DFT results

Ag1 Cu1 S1 (space group P63/mmc) was studied in vdW-DF2, where its enthalpy of formation equals -0.13 eV per atom. Within DFT (PBEsol), F2 Fe2 O1 Pb2 S2 (space group I4/mmm) is found to have an enthalpy of formation of -1.13 eV per atom. Within DFT (PBEsol), Al1 In3 Se6 (space group R3) is found to have an enthalpy of formation of -0.55 eV per atom. Ag1 Bi1 In2 S2 (space group I-4m2) was studied in SCAN (remark: doubtful: it includes the strain energy of another functional's geometry), where its enthalpy of formation equals -0.29 eV per atom. Zr2IrNi3 (space group R-3m) was studied in DFT (PBEsol), where its enthalpy of formation equals -0.58 eV per atom. Ag2 Cu3 Ir1 (space group P2/m) was studied in DFT (r2SCAN), where its enthalpy of formation equals 0.19 eV per atom. Pb1 Ta2 (space group Cmcm) was studied in optB86b-vdW (remark: doubtful: it includes the strain energy of another functional's geometry), where its enthalpy of formation equals 0.37 eV per atom. Within optB88-vdW, Cr1 Rh9 Ta2 (space group P-3m1) (remark: doubtful: it includes the strain energy of another functional's geometry) is found to have an enthalpy of formation of -0.41 eV per atom. Within optB88-vdW, Cu2 S4 Si1 Zn1 (space group Pmn21) (remark: doubtful: it includes the strain energy of another functional's geometry) is found to have an enthalpy of formation of -0.68 eV per atom. Ca1 Ni1 Ru1 Si2 (space group I-4m2) was studied in DFT (r2SCAN), where its enthalpy of formation equals -0.73 eV per atom. Within DFT (PBEsol), CuGa5Te8 (space group P-42m) is found to have an enthalpy of formation of -0.26 eV per atom. Ca1 O2 Zn1 (space group R-3m) was studied in r2SCAN+D4 (remark: doubtful: it includes the strain energy of another functional's geometry), where its enthalpy of formation equals -2.29 eV per atom. Within hybrid DFT (HSE06), Mn1 V2 (space group I4/mmm) is found to have an enthalpy of formation of 0.24 eV per atom. Within DFT (r2SCAN), B19 MoRh (space group Pmma) is found to have an enthalpy of formation of -0.19 eV per atom. HgZn4TeS4 (space group P1) was studied in DFT (r2SCAN), where its enthalpy of formation equals -0.74 eV per atom. Within RPA@r2SCAN, Cl2 H1 Rb1 (space group I4/mcm) is found to have an enthalpy of formation of -1.40 eV per atom. Within MACE-MPA-0 (machine-learned potential), As1 Ga3 N3 Sb1 (space group P3m1) is found to have an enthalpy of formation of -0.08 eV per atom. Within DFT (r2SCAN), Mo1 Ru1 Zr2 (space group Fm-3m) is found to have an enthalpy of formation of -0.29 eV per atom. In1 Ni1 Sn1 (space group F-43m) was studied in DFT (PBEsol), where its enthalpy of formation equals -0.23 eV per atom. HfTa3Si2 (space group Fmm2) was studied in r2SCAN+SOC, where its enthalpy of formation equals -0.65 eV per atom. Ba1 Cu2 P2 (space group I4/mmm) was studied in DFT (PBEsol), where its enthalpy of formation equals -0.59 eV per atom. Al2 B2 P3 Sb1 (space group R3m) was studied in PET-OMAD-S (machine-learned potential), where its enthalpy of formation equals -0.15 eV per atom. Within r2SCAN+rVV10, Ge2 Ni1 (space group Pnnm) is found to have an enthalpy of formation of -0.09 eV per atom. Within hybrid DFT (HSE06), Al1 F1 K2 O2 (space group P-3m1) is found to have an enthalpy of formation of -2.40 eV per atom. Within vdW-DF2, Ni6Ga4MgAl (space group I4/mmm) (remark: doubtful: it includes the strain energy of another functional's geometry) is found to have an enthalpy of formation of -0.15 eV per atom. Within DFT (LDA), Nb1 Pt2 (space group I4/mmm) is found to have an enthalpy of formation of -0.65 eV per atom. Within hybrid DFT (HSE06), La1 Mo10 Sc1 (space group I4/mmm) is found to have an enthalpy of formation of 0.23 eV per atom. Li1 Ru3 Si2 (space group P4/mmm) was studied in optB88-vdW (remark: doubtful: it includes the strain energy of another functional's geometry), where its enthalpy of formation equals -0.25 eV per atom. Within PBEsol+SOC, Ag1 Sb1 Sn1 (space group I4mm) (remark: doubtful: it includes the strain energy of another functional's geometry) is found to have an enthalpy of formation of 0.08 eV per atom. Co1 Pt1 W1 (space group Imm2) was studied in DFT (r2SCAN), where its enthalpy of formation equals -0.05 eV per atom. Within r2SCAN+SOC, TaTi2SiC4 (space group P3m1) is found to have an enthalpy of formation of -0.25 eV per atom. C1 N2 Ta1 Zr2 (space group I4mm) was studied in rMS-RPBEl (remark: doubtful: it includes the strain energy of another functional's geometry), where its enthalpy of formation equals -1.14 eV per atom.